Calculated properties

a-InGaZnO4 model prepared by cooling at 3 K/ps, In atom (neighbours O at 2.05, 2.10, 2.14, 2.25 and 2.29 Å; H at 1.97 Å; nearest metal Ga at 2.96 Å; 1.97 Å from the defect) at an O vacancy holding two H (charge 0; as two H on metals; the missing O was bonded to 3 In and 1 Zn; nearest metals Zn at 1.9 Å, In at 2.2 Å, In at 2.2 Å, In at 2.3 Å and Ga at 3.1 Å); r2SCAN meta-GGA (remark: such values missed their lab check, which had only other elements; a learned potential made the glass); ¹¹⁵In quadrupolar coupling constant C_Q -155 MHz; η (EFG) 0.31